First-principles data

We ran r²SCAN on Cl at the Rh/β-Si3N4 coincidence phase boundary, (111) plane of Rh against (0001) plane of β-Si3N4 (most stable interstitial site, one solute atom per 1.56 nm², matched at 25:3 surface cells, rotated by 30°, Si3N4 strained by 2% and 2%) (remark: not checked against measurements; an idealized interface, with no sites tried inside the Si3N4) and found that its E_seg relative to a substitutional site in bulk Rh (negative if bound) is -1.58 eV.

When Mo segregant at the Σ11 (113)[1-10] STGB in fcc Rh (replacing rhodium 1.3 Å from the grain-boundary plane, one solute atom for every 0.84 nm²) is calculated with r²SCAN (remark: this method missed its lab check), the E_seg relative to a substitutional site in bulk Rh (negative if bound) is -0.01 eV.

We ran r²SCAN on copper at the coincidence-lattice interface of rhodium (111) with the nitrogen-terminated (111) face of TiN (solute on the most compressed Rh site, one per 1.00 nm², 16:13 cell match, 13.9° rotation, TiN strain -0.4% and -0.4%) (remark: not checked against measurements; an idealized interface, with no sites tried inside the TiN) and found that its E_seg relative to a substitutional site in bulk Rh (negative if bound) is -0.40 eV.

We ran r²SCAN on interfacial Mg in the Rh(111)/SiO2(0001) coincidence interface (crystalline SiO2, α-quartz structure, O-terminated) (solute on the most compressed Rh site, one per 0.81 nm², 13:4 cell match, 13.9° rotation, SiO2 strain -1.5% and -1.5%) (remark: not checked against measurements; an idealized interface, with no sites tried inside the SiO2; a lower, rearranged form isn't counted) and found that its E_seg relative to a substitutional site in bulk Rh (negative if bound) is -1.82 eV.

When Mn at the coincidence interface of Rh(111) with Si-terminated 3C-SiC(111) (one solute atom per 0.75 nm², matched at 4:3 surface cells, rotated by 30°, SiC strained by 0.7% and 0.7%) is calculated with PBEsol (remark: not checked against measurements; an idealized interface, with no sites tried inside the SiC), the minimum segregation energy over all sites, relative to a substitutional site in bulk Rh (negative if bound) is -0.01 eV.

We ran r²SCAN on F at the coincidence interface of Rh(111) with Ta-terminated WC-type TaN(0001) (most stable interstitial site, one solute atom per 1.00 nm², matched at 16:13 surface cells, rotated by 13.9°, TaN strained by 1.5% and 1.5%) (remark: not checked against measurements; an idealized interface, with no sites tried inside the TaN) and found that its E_seg relative to a substitutional site in bulk Rh (negative if bound) is -2.96 eV.

We ran r²SCAN on interfacial Si in the Rh(111)/Al2O3(0001) coincidence interface (alpha polymorph of Al2O3, Al-terminated) (substituting for Rh 3.2 Å from the interface plane, one solute atom per 0.75 nm², matched at 3:1 surface cells, rotated by 30°, Al2O3 strained by -2.2% and -2.2%) (remark: not checked against measurements; an idealized interface, with no sites tried inside the Al2O3; the cell's two interfaces act on each other across the thin layer; the host has moments that may be an artifact) and found that its E_seg relative to a substitutional site in bulk Rh (negative if bound) is -0.41 eV.